Simulation summary

Crystal, Symmetry, System, Functional, Remark, Transverse orbital magnetoresistance Δρ/ρ at Bλ = 100 T nm (averaged over three axes) [%], Transverse orbital magnetoresistance Δρ/ρ at Bλ = 1000 T nm (averaged over three axes) [%], "Longitudinal Lorentz-force magnetoresistance Δρ/ρ0 (three-axis mean, B × mean free path = 100 T nm) [%]", "Longitudinal Lorentz-force magnetoresistance Δρ/ρ0 (three-axis mean, B × mean free path = 1000 T nm) [%]"
hexagonal niobium disilicide, -, r2SCAN structure, LAK + Boltzmann transport with a constant mean free path, not checked against measurements, 0.59, 26, 0.45, 18
HgMg₂, "Pnma, No. 62", "r2SCAN structure, axes b < a < c", HSE06 + Boltzmann transport with a constant mean free path, not checked against measurements, 5.0, 88, 2.7, 38
VNbP, "Pnma, No. 62", "r2SCAN structure, axes b < a < c", r2SCAN + SOC + Boltzmann transport with a constant mean free path, not checked against measurements, 3.9, 76, 1.4, 23
Pb₅Rh₄, "Fmmm, No. 69", "r2SCAN structure, axes a < b < c", r2SCAN + SOC + Boltzmann transport with a constant mean free path, not checked against measurements, 3.4, 74, 1.5, 21
Pd₃B, "Pnma, No. 62", "r2SCAN structure, axes c < a < b", PBEsol + Boltzmann transport with a constant mean free path, not checked against measurements, 2.6, 46, 1.4, 25
Ag₂LaSi₂, "I4/mmm, No. 139", r2SCAN structure, r2SCAN + SOC + Boltzmann transport with a constant mean free path, not checked against measurements, 0.72, 20, 0.50, 16
hcp Cd, P63/mmc, r2SCAN structure, LAK + Boltzmann transport with a constant mean free path, not checked against measurements, 1.8, 35, 0.47, 10
PtTaTe₅, "Cmcm, No. 63", "r2SCAN structure, axes a < b < c", r2SCAN + Boltzmann transport with a constant mean free path, "not checked against measurements; without dispersion, so weakly bound layers or chains may lie too far apart", 2.4, 60, 1.1, 14
Nb3Te, Pm-3n, r2SCAN structure, HSE06 + Boltzmann transport with a constant mean free path, not checked against measurements, 1.5, 32, 0.29, 4.3
Al₂BaSi₂, "Cmcm, No. 63", "r2SCAN structure, axes a < c < b", r2SCAN + SOC + Boltzmann transport with a constant mean free path, not checked against measurements, 3.9, 92, 1.2, 12
GaPt₃, "P4/mbm, No. 127", r2SCAN structure, HSE06 + Boltzmann transport with a constant mean free path, not checked against measurements, 2.2, 52, 1.2, 23
In₄Rh₂Sc₅, "Pbam, No. 55", "r2SCAN structure, axes c < a < b", r2SCAN + Boltzmann transport with a constant mean free path, not checked against measurements, 2.6, 48, 1.2, 17
Zr3Pd4, R-3, r2SCAN structure, LAK + Boltzmann transport with a constant mean free path, not checked against measurements, 2.9, 64, 1.7, 32
Al₂CaGe₂, "P3̄m1, No. 164", r2SCAN structure, LAK + Boltzmann transport with a constant mean free path, "not checked against measurements; its Fermi surface is small, so slight doping could change this greatly", 8.0, 330, 2.3, 20
theta-Ga₂Cu, -, r2SCAN structure, HSE06 + Boltzmann transport with a constant mean free path, not checked against measurements, 0.84, 32, 0.31, 11
CsCl-type InRh, "Pm3̄m, No. 221", r2SCAN structure, LAK + Boltzmann transport with a constant mean free path, not checked against measurements; the lattice has imaginary phonons at 295 K in one or more functionals, 0.76, 29, 0.083, 1.9
LaOsSi3, I4mm, r2SCAN structure, r2SCAN + SOC + Boltzmann transport with a constant mean free path, not checked against measurements, 0.63, 24, 0.21, 6.6
InZr₂N MAX phase, -, r2SCAN structure, r2SCAN + Boltzmann transport with a constant mean free path, not checked against measurements, 1.5, 43, 0.55, 12
Ga₆PdLa, "P4/mmm, No. 123", r2SCAN structure, r2SCAN + Boltzmann transport with a constant mean free path, not checked against measurements, 4.3, 88, 2.1, 27
Ga₂Nb₃, "P4/mbm, No. 127", r2SCAN structure, r2SCAN + SOC + Boltzmann transport with a constant mean free path, not checked against measurements, 1.7, 40, 0.45, 6.2
BiPdTe, P213, r2SCAN structure, HSE06 + Boltzmann transport with a constant mean free path, "not checked against measurements; without dispersion, so weakly bound layers or chains may lie too far apart", 1.8, 66, 1.1, 32
KHgAs, P63/mmc, r2SCAN structure, LAK + Boltzmann transport with a constant mean free path, "not checked against measurements; without dispersion, so weakly bound layers or chains may lie too far apart; its Fermi surface is small, so slight doping could change this greatly; it has a gap, or nearly one, in some functional, so may be no metal", 8.0, 320, 1.3, 8.2
Al₂NiY, "Cmcm, No. 63", "r2SCAN structure, axes a < c < b", r2SCAN + SOC + Boltzmann transport with a constant mean free path, not checked against measurements, 1.2, 31, 0.24, 6.7
C15 Ni₂Hf, "Fd3̄m, No. 227", r2SCAN structure, r2SCAN + SOC + Boltzmann transport with a constant mean free path, not checked against measurements, 1.1, 49, 0.26, 4.7